Computed values

vacuum-separated ZrO$_2$ (110) slab containing 8 cation layers and constructed from the monoclinic structure (space group P21/c), bare slab subjected to a biaxial strain of +3%
functional: LDA on r2SCAN+rVV10 geometries
remark: not checked against measurements
surface energy per unit area (mean of both faces, relative to the equally strained crystal): 1.47 J/m2
formation energy from unstrained monoclinic (P21/c) bulk: 573.0 meV per cation
E$_{rel}$ of the parent bulk at equal strain (ref. unstrained bulk m-phase, P21/c): 103.1 meV per cation
abs. face-to-face vacuum-level offset: 0.00 eV

a free-standing (010) film of 6 cation layers cut from monoclinic (P21/c) HfO2, with 2 HF taken up on each face per 26 Å² cell
functional: r2SCAN+rVV10
remark: not checked against measurements
surface energy per unit area (mean of both faces, relative to the crystal and free HF at 0 K): -0.88 J/m2
relative energy (references: bulk monoclinic P21/c and free HF, 0 K): -240.7 meV per cation
adsorption energy per HF relative to the bare film (negative if favorable): -2.199 eV

substrate-free Hf$_{0.5}$Zr$_{0.5}$O$_2$ film with a thickness of 8 cation layers, cut parallel to the (110) plane of the polar Pca21 crystal, polarization along the c axis, alternating Hf/Zr layers, coverage of 1 H$_2$O per 37 Å² on each surface
functional: PBEsol on r2SCAN+rVV10 geometries
remark: the same calculation in r2SCAN+rVV10 missed its lab check
surface energy per unit area (mean of both faces, relative to the crystal and free H2O at 0 K): 0.73 J/m2
adsorption energy per H$_2$O relative to the bare film (negative if favorable): -1.977 eV